Calculated properties

compound	space group	case	theory	remark	specific surface energy [J m-2]
Ba2 Mg1 O6 Se1(110)	Fm-3m	t_film = 11.2 Å	SevenNet-l3i5 (machine-learned potential)	-	1.0
yttrium iron palladium silicide (YFePdSi2)	I-4m2	(100) slab, t_film = 5.9 Å	PBEsol+SOC	doubtful	2.1